First-principles data

1. SnHgAg₂TeSe₃ (space group Cm, monoclinic): DFT (r2SCAN) mean distance from the Ag site to its 4 nearest neighbours 2.677 Å
2. YAgS2 (space group P2/m): DFT (r2SCAN) mean distance from the Ag site to its 4 nearest neighbours 2.620 Å
3. ordered AgGe₂Sb₂.₅As₀.₅ (space group Cm, monoclinic): DFT (r2SCAN) mean distance from the Ag site to its 4 nearest neighbours 2.676 Å
4. CdAg₂GeS₃Se (space group Cm, monoclinic): hybrid DFT (HSE06) mean distance from the Ag site to its 4 nearest neighbours 2.585 Å